Computed values

rutile SnO2 (P42/mnm), interstitial Fe, charge +3, 5 unpaired electrons | hybrid DFT (HSE06) | Fe self-force constant along the softest principal axis 6.9 eV/Å² | middle eigenvalue of the on-site force-constant matrix of Fe 15.2 eV/Å² | largest eigenvalue of the on-site force-constant matrix of Fe 35.7 eV/Å²
zinc-blende AlAs (F4̄3m), Fe atom occupying an Al lattice site, charge -1, 4 unpaired electrons | DFT (r2SCAN) | Fe self-force constant along the softest principal axis 8.0 eV/Å² | middle eigenvalue of the on-site force-constant matrix of Fe 8.0 eV/Å² | largest eigenvalue of the on-site force-constant matrix of Fe 8.2 eV/Å²
bixbyite In₂O₃, Fe atom occupying an In lattice site, S6-symmetric In site, neutral, 5 unpaired electrons | hybrid DFT (HSE06) | Fe self-force constant along the softest principal axis 8.6 eV/Å² | middle eigenvalue of the on-site force-constant matrix of Fe 13.0 eV/Å² | largest eigenvalue of the on-site force-constant matrix of Fe 13.0 eV/Å²
3C-SiC (F4̄3m), Fe atom occupying a C lattice site, neutral, Fe relaxed off the site, like an interstitial beside a vacancy | hybrid DFT (HSE06) (remark: from a small supercell, whose images affect the defect strongly) | Fe self-force constant along the softest principal axis 13.6 eV/Å² | middle eigenvalue of the on-site force-constant matrix of Fe 28.4 eV/Å² | largest eigenvalue of the on-site force-constant matrix of Fe 28.4 eV/Å²
BN (F4̄3m), Fe atom occupying a B lattice site, neutral, 5 unpaired electrons | DFT (PBEsol) | onsite force constant Φ_ii of the iron atom along any direction 33.2 eV/Å²
ZnInGaO4 (R3m), Fe on Zn's site, ordered model, charge +1, 5 unpaired electrons | DFT (r2SCAN) | Fe self-force constant along the softest principal axis 17.1 eV/Å² | middle eigenvalue of the on-site force-constant matrix of Fe 19.0 eV/Å² | largest eigenvalue of the on-site force-constant matrix of Fe 19.0 eV/Å²